First-principles data

formula & space group & system & method & remark & result \\
\hline
reaction TaCp(CO)4(g) + 9/2 [Al(CH3)2Cl]2(g) + 5 H2(g) → Al3Ta(s) + 6 Al(CH3)3(g) + CpH(g) + 4 CO(g) + 9 HCl(g) & - & - & RPBE//rev-vdW-DF2 & this method missed its lab check, putting depositions too far uphill & electronic energy change of the reaction, ΔE 16.71 eV; reaction free energy ΔG(T = 200 °C, p$_i$ = 1 bar for each gas) 9.00 eV; reaction free energy ΔG(T = 300 °C, p$_i$ = 1 bar for each gas) 7.50 eV; reaction free energy ΔG(T = 400 °C, p$_i$ = 1 bar for each gas) 6.03 eV \\
bare RuAl(110) surface & - & surface Ru atom (bonded to 6 Al and 4 Ru, and to Br of the adsorbate; level with the adsorbate-free surface's top heavy atom; one of 3 alike) beside reacted SiBr4 (split into BrSi (on Ru), 2 × Br (on Al and Ru) and Br (on Ru)), areal coverage of 1.00 per square nanometer & r2SCAN+rVV10 & other products may be lower & shortest Ru–Al bond 2.55 Å; Ru-Al bond length (max) 2.62 Å; min. Ru-Ru bond distance 2.96 Å; maximum bond distance r$_{max}$(Ru–Ru) 3.02 Å; surface–adsorbate Ru–Br bond length 2.54 Å \\
C14 HfAl$_2$ & No. 194 & after r2SCAN structural relaxation & LAK + Boltzmann transport with a constant mean free path & not checked against measurements & transverse orbital magnetoresistance Δρ/ρ at Bλ = 100 T nm (averaged over three axes) 7.5 %; transverse orbital magnetoresistance Δρ/ρ at Bλ = 1000 T nm (averaged over three axes) 170 %; orbital Δρ$_∥$/ρ$_0$ averaged over three axes at Bℓ = 100 T·nm 3.6 %; orbital Δρ$_∥$/ρ$_0$ averaged over three axes at Bℓ = 1000 T·nm 33 % \\
SiO2 on Si(110) & - & O atom (bonded to 2 Si at 1.66 to 1.68 Å with an angle of 120°; 1.5 Å from the defect's centre; 0.3 Å into the Si from the interface) at a Si vacancy (charge 0; 1.0 Å into the Si from the interface) in a stack & PBEsol ΔSCF on HSE06 geometries & atoms' shifts narrowly missed their lab check; one small model of the interface; atoms move off their sites; includes this model's interface dipole & E$_B$ − ⟨E$_B$⟩ for O 1s (average taken inside the amorphous SiO$_2$ without the defect) -0.89 eV; O 1s ΔBE (initial-state part, ref. mean BE inside a-SiO$_2$ without the defect) 0.26 eV; O 1s final-state shift, referenced to the mean peak position in the interior of the pristine amorphous SiO$_2$ -1.15 eV \\
initially bare W(110), after adsorbing 14.2 Cl per nm² & - & removal of one surface atom as WCl4(g), 0.85 nm² cell & rev-vdW-DF2//r2SCAN+rVV10 & not checked against measurements; a rebuilt layer, which a real surface needn't reach; an upper bound & removal energy at the easiest site found, with any ligands taken from the surface 1.06 eV \\
MeOH adsorbed on chlorinated monoclinic HfO2(-111), with 2.3 terminal Cl and 6.9 bridging Cl per nm² & - & molecular adsorbate, areal density 0.76 nm⁻² & RPBE-D3//r2SCAN+rVV10 & not checked against measurements & adsorption energy (negative if bound) -0.27 eV \\
beta-trisilicon tetranitride & - & Au at an interstitial site, total magnetic moment 1 μB for q = -2 and 0 μB for q = -3 & DD-r2SCAN & one charge is never the lowest (negative U); such values missed their lab check & lattice relaxation energy in charge state -2, starting from the relaxed structure of charge state -3 1.10 eV; mean number of phonons emitted (Huang–Rhys factor) on relaxing in charge state -2 from the charge -3 geometry 17; effective phonon frequency ħΩ for charge state -2 in the -2/-3 configuration coordinate diagram 60 meV; lattice relaxation energy in charge state -3, starting from the relaxed structure of charge state -2 1.17 eV; mean number of phonons emitted (Huang–Rhys factor) on relaxing in charge state -3 from the charge -2 geometry 16; effective phonon frequency ħΩ for charge state -3 in the -2/-3 configuration coordinate diagram 69 meV \\
the gas-phase reaction SiH3OCH(CH2N(CH3)2)(CH3) → SiHOCH(CH2N(CH3)2)(CH3) + H2 & - & - & CCSD(T)//PBE0-D3(BJ) & not checked against measurements & reaction enthalpy at 298 K 115.1 kJ/mol \\
gaseous AsCl2(NEt2) & - & name: dichloro(diethylamino)arsine & ωB97X-D3(BJ) & - & distance from the As centre to the nearest ligand Cl atom 2.177 Å; maximum centre-to-ligand As–Cl distance 2.205 Å; As-N internuclear distance 1.791 Å; Cl–As–Cl valence angle 96 °; smallest ∠(Cl–As–N) 99 °; widest Cl–As–N angle 102 ° \\
H-terminated Si(110) & - & reaction AsH3(g) + H* → AsH2* + H2(g) (exchange with a surface group; the two bonds swap partners) at a surface Si atom, 1.25 nm² supercell & HSE06-D3(BJ)//r2SCAN+rVV10 & not checked against measurements & adsorption energy before reaction (negative if bound) -0.22 eV; reaction energy ΔE, separated reactants → separated products -0.49 eV; E(adsorbed products) − E(separated reactants), before desorption -0.55 eV; product desorption energy 0.06 eV \\
Mo Σ7 (321)[$\bar{1}$11] symmetric tilt GB (bcc) containing Ta & - & Mo-site substitution, d = 3.6 Å from the GB plane, GB area per solute 0.93 nm² & r2SCAN meta-GGA & this method missed its lab check & segregation energy ΔE$_{seg}$ from a bulk Mo substitutional site (negative if bound) 0.06 eV \\
amorphous SiO$_2$ surface carrying 4.1 × 10¹⁴ OH/cm² & - & band of the Si-O stretch of OH bonded to Si (mixed with the motion of the slab's own bonds; the higher in wavenumber of 2 such; 2 modes per cell) at the reacting site before the step O-H* + O-Hf(C5H5)(NMe2)2* → (O)2Hf(C5H5)(NMe2)* + HNMe2 (earlier: HfCp(NMe2)3 binds at O-H and loses NMe2 as HNMe2), 1.5 nm² surface cell & rev-vdW-DF2 & one small patch, and a learned potential made the glass & ⟨d⟩ of the stretching bonds 1.612 Å \\